Simulation summary

the gas-phase dissociative ionization e⁻ + SnMe3(dmae) → SnMe2(dmae)⁺ + CH3 + 2 e⁻ (dmae: 2-dimethylaminoethoxo) was studied in PBE0-D3(BJ)//ωB97X-D3(BJ) (remark: not checked against measurements), where its thermochemical threshold at 0 K equals 7.64 eV. Within r²SCAN, a tantalum substitutional on gallium in ordered Ga0.125Al0.875N in Cm, monoclinic (an ordered alloy) is found to have a d_min(Ta–N), q = -1 of 1.95 angstrom and a Δr(Ta) from the lattice site, q = -1 of 0.30 angstrom. Within DD-PBE0 on HSE06 geometries, gallium on the nitrogen site in α-GaN (charge +2, spin 1, about C3v symmetry, nucleus: Ga with 4 Ga at 2.37 to 2.59 Å, part of the defect and with the most spin) is found to have a nuclear quadrupole coupling constant (NQCC) of gallium-69 of 96.2 MHz and a N↑ − N↓ in the atom's Voronoi cell of 0.735 electrons. The reaction NH3(g) → NH2* + H* (dissociative adsorption) at two neighbouring atoms of a step's edge (bare Si and bare Si) on otherwise H-covered Si(001)-2×1 with unrebonded SB steps (4.73 nm² cell) was studied in r²SCAN+rVV10 (remark: this method missed its lab check on barriers; a spin crossing wasn't calculated), where its activation barrier from the adsorbed state equals 0.42 eV, its ΔE‡ measured from the infinitely separated reactants equals -1.02 eV and its backward reaction barrier equals 1.46 eV. the gas-phase dissociative electron attachment e⁻ + ZnMe(NHtBu) → ZnMe⁻ + NHtBu was studied in PBE0-D3(BJ)//ωB97X-D3(BJ) (remark: not checked against measurements), where its thermochemical threshold at 0 K equals 2.46 eV. Within RPBE//r²SCAN+rVV10, an inhibitor layer of acetic acid (bound by AcOH → C2H3O2* + ½ H2) on pristine Cu(111) (1.48 nm² cell) (remark: r2SCAN+rVV10 missed its lab check on layers' densities and losses) is found to have a mean reaction energy of the molecules added between 4.7 and 5.4 per nm² of 0.40 eV, a mean reaction energy of the molecules added between 5.4 and 6.1 per nm² of 0.88 eV, a mean reaction energy of the molecules added between 6.1 and 6.7 per nm² of 1.53 eV and a mean reaction energy of the molecules added between 6.7 and 7.4 per nm² of 3.02 eV. Within transition-state theory on optB88-vdW//r²SCAN+rVV10, the reaction O-H* + Hf(NMe2)4 → O-Hf(NMe2)3* + HNMe2 (Hf(NMe2)4 = tetrakis(dimethylamido)hafnium) at a full inhibitor layer of methoxytrimethylsilane (bound by SiMe3(OMe) + H* → SiC3H9* + CH4O; 2.5 per nm²), less one molecule per cell, on amorphous HfO2 with 6.7 OH per nm² (1.19 nm² cell, gas at 10 Pa) (remark: not checked against measurements; from a constrained structure, not a true saddle; one patch of a glass that a learned potential made; with estimated vibrations) is found to have an Arrhenius activation energy E_a with the adsorbed state as initial state, T = 250 °C of 0.15 eV, a log10 of the forward rate constant from the adsorbed state (s⁻¹) at 250 °C of 8.5, a common logarithm of the rate coefficient for the reverse process (per second) at 250 °C of 10.5 and a lg of the reactive collision probability at the surface at 250 °C of -0.1. Within ωB97M-V/SMD//B3LYP-D4 with 12 explicit outer waters, the aqueous equilibrium [Zr(OH)4(H2O)2] + H2O2 ⇌ [Zr(O2)(OH)2(H2O)2] + 2 H2O (ligand, in any protonation state: peroxide) (remark: not checked against measurements, and ωB97M-V/SMD's mean absolute error on binding constants is 1.8 log units) is found to have a common logarithm of the reaction equilibrium constant at 25 °C of 0.5 and a standard reaction Gibbs energy at 25 °C of -2.7 kJ mol⁻¹. Within r²SCAN, an O atom (bonded to 4 In at 2.09 to 2.40 Å) (the lower in coupling of 2 such) in amorphous In-Zn oxide (In:Zn = 5:1) (defect-free, quenched sample 2) (remark: such values missed their lab check; a learned potential made the glass; the sign means little, as η is near 1) is found to have a C_Q(¹⁷O) of 2.71 MHz and an EFG tensor asymmetry of 0.98. Within HSE, an O vacancy (charge +1; the missing O was bonded to 3 In and 1 Ga; nearest metals In at 2.0 Å, In at 2.1 Å, In at 2.4 Å, Ga at 2.4 Å and Ga at 2.9 Å) in non-crystalline InGaZnO4 (remark: not checked against measurements; a learned potential made the glass) is found to have a relative energy referenced to the average of the two adjacent charge states (if positive, not stable at any Fermi level) of 0.43 eV. A germanium substitutional on aluminum paired with a vacant nitrogen site in wurtzite AlN in P6_3mc, hexagonal (in its lowest form at each charge) was studied in DD-r²SCAN (remark: not checked against measurements), where its defect relaxation volume for q = 0 equals 1.5 Å³, its biaxial strain coefficient of the formation energy, (001) plane, tensile strain positive, charge state q = 0 equals 188 meV/% and its strain derivative of the defect formation energy under uniaxial tension along [100], charge state 0 equals 67 meV/%. Within r²SCAN+rVV10, wurtzite GaN with La on 8.33% of the cation sites ((0001) film at -1% biaxial strain, one quasi-random Ga44La4N48 cell, lowest unconstrained path found for polarization reversal in 48 formula units) (remark: not checked against measurements) is found to have a ferroelectric switching energy barrier of 88.3 meV per formula unit.